{"formula": "3C-SiC", "sg": "F-43m", "case": "tungsten replacing carbon, charge +4, W relaxed off the site, like an interstitial beside a vacancy, no free-carrier scattering", "xc": "PBEsol (partly with r2SCAN force constants) + T-matrix and Boltzmann transport", "remark": "the same calculation in r2SCAN missed its lab check on dopants that give free carriers; the defect's scattering is probably a little low; may not be converged in the phonon mesh", "lattice thermal conductivity at 300 K (1e17 defects/cm³) [W/(m K)]": 475, "lattice thermal conductivity at 300 K (1e18 defects/cm³) [W/(m K)]": 427, "lattice thermal conductivity at 300 K (1e19 defects/cm³) [W/(m K)]": 267, "lattice thermal conductivity at 300 K (1e20 defects/cm³) [W/(m K)]": 92.1}
{"formula": "zinc-blende InAs", "sg": "F-43m", "case": "boron replacing arsenic, charge -2, no free-carrier scattering, 1e20 defects/cm³", "xc": "PBEsol (partly with r2SCAN force constants) + T-matrix and Boltzmann transport", "remark": "the same calculation in r2SCAN missed its lab check on dopants that give free carriers; the defect's scattering is probably a little low; the host's gap nearly or wholly closes in this functional", "lattice thermal conductivity at 300 K (free paths limited by boundaries to 20 nm) [W/(m K)]": 2.65, "lattice thermal conductivity at 300 K (free paths limited by boundaries to 100 nm) [W/(m K)]": 5.31, "lattice thermal conductivity at 300 K (free paths limited by boundaries to 1000 nm) [W/(m K)]": 10.1}
{"formula": "corundum-type Ga2O3", "case": "yttrium replacing gallium, neutral, averaged over directions", "xc": "HSE06 (partly with r2SCAN force constants) + T-matrix and Boltzmann transport", "remark": "the same calculation in r2SCAN missed its lab check", "lattice thermal conductivity at 300 K (1e17 defects/cm³) [W/(m K)]": 14.7, "lattice thermal conductivity at 300 K (1e18 defects/cm³) [W/(m K)]": 14.7, "lattice thermal conductivity at 300 K (1e19 defects/cm³) [W/(m K)]": 14.5, "lattice thermal conductivity at 300 K (1e20 defects/cm³) [W/(m K)]": 13.2, "lattice thermal conductivity at 300 K (1e21 defects/cm³) [W/(m K)]": 9.02}
{"formula": "bixbyite In2O3", "sg": "Ia-3", "xc": "PBEsol (partly with r2SCAN force constants) + Boltzmann transport (3- and 4-phonon scattering)", "remark": "not checked against measurements", "lattice thermal conductivity at 300 K (isotopically pure) [W/(m K)]": 12.8}